When the reaction Co(PF3)2* → Co(PF3)* + PF3* on Co/Si-terminated CoSi(100) is calculated with RPBE//rev-vdW-DF2 (remark: this method puts whole depositions too far uphill; a bond is so stretched that an adsorbate may be little more than its pieces), the ΔE$_{rxn}$ (species adsorbed separately) is -0.11 eV.
When the reaction MoO2Br2* → MoOBr2* + O* on Mo(321) is calculated with r2SCAN+rVV10//rev-vdW-DF2 (remark: this method puts whole depositions too far uphill; a pose with a barely broken bond is lower), the ΔE$_{rxn}$ (species adsorbed separately) is -0.30 eV.
We ran optB88-vdW//rev-vdW-DF2 on the reaction cyclo[CH(Si)CHCHCHCH]* → (Cp)* + Si* on Ni/Si-terminated NiSi(111) (remark: not checked against measurements) and found that its ΔE$_{rxn}$ (species adsorbed separately) is -0.51 eV.
We ran r2SCAN+rVV10//rev-vdW-DF2 on the reaction SiI3OC(CH3)(CHC(CH3)(O))* → acac* + SiI3* on Ru/Si-terminated CsCl-type RuSi(110) (acac: acetylacetonate) (remark: not checked against measurements; a lower, chelated state may have been missed) and found that its ΔE$_{rxn}$ (species adsorbed separately) is -1.16 eV.
When *CH$_4$ → *CH$_3$ + *H over Ir(111) is calculated with RPBE//rev-vdW-DF2 (remark: not checked against measurements), the ΔE$_{rxn}$ (species adsorbed separately) is 0.22 eV.
When the cleavage of adsorbed SiHF$_3$ into adsorbed SiF$_3$ and one H adatom on the Si-terminated (021) face of TiSi$_2$ in the C49 structure (lattice constants ordered a < c < b) is calculated with rev-vdW-DF2 (remark: not checked against measurements), the ΔE$_{rxn}$ (species adsorbed separately) is -0.76 eV.
When the elementary step HCl* + O* → OH* + Cl* on Al$_3$Ti(110) with Al termination is calculated with optB88-vdW//rev-vdW-DF2 (remark: not checked against measurements), the ΔE$_{rxn}$ (species adsorbed separately) is -0.55 eV.
When the reaction Al(N(CH3)2)2(Cp)* → Al(N(CH3)2)2* + (Cp)* on Al-terminated γ-TiAl(110) is calculated with RPBE//rev-vdW-DF2 (remark: this method puts whole depositions too far uphill), the ΔE$_{rxn}$ (species adsorbed separately) is -0.64 eV.
When the reaction OctPO3H2 → C8H18O3P* + H* (by O-H scission, opening one of the surface's Si-N bonds; OctPO3H2 = octylphosphonic acid) on amorphous Si$_3$N$_4$ with surface densities of 4.3 NH$_2$ and 4.3 NH per nm² (2.33 nm² cell) is calculated with rev-vdW-DF2//r2SCAN+rVV10 (remark: not checked against measurements; its edge-sharing tetrahedra may be unusually reactive; one patch of a glass that a learned potential made; the slab has a lower form), the reaction energy before product desorption, relative to the separated reactants is -1.88 eV.
We ran optB88-vdW//r2SCAN+rVV10 on the reaction O-H* + HfCl4 → O-HfCl3* + HCl at a full inhibitor layer of acetic acid (bound by AcOH + OH* → C2H3O2* + H2O; 5.6 per nm²), less one molecule per cell, on Cu$_2$O(100) slab with 5.6 bridge-bonded OH per nm² (native Cu oxide model) (1.43 nm² cell) (remark: not checked against measurements) and found that its reaction energy to the fully separated products, referenced to the separated reactants is -1.00 eV.
We ran rev-vdW-DF2 on Ni(CO)$_3$* → Ni(CO)$_2$* + CO* over Ni-terminated δ-Ni$_2$Si (100) (b < a < c) (remark: this method puts whole depositions too far uphill) and found that its ΔE$_{rxn}$ (species adsorbed separately) is -0.22 eV.
When Ru–CH$_2$C(CH)CH$_2$ bond cleavage in Ru(CH$_2$C(CH)CH$_2$)(C$_6$H$_6$)*, yielding Ru(C$_6$H$_6$)* and CH$_2$C(CH)CH$_2$*, on Ru(0001) is calculated with r2SCAN+rVV10//rev-vdW-DF2 (remark: this method puts whole depositions too far uphill), the ΔE$_{rxn}$ (species adsorbed separately) is -0.04 eV.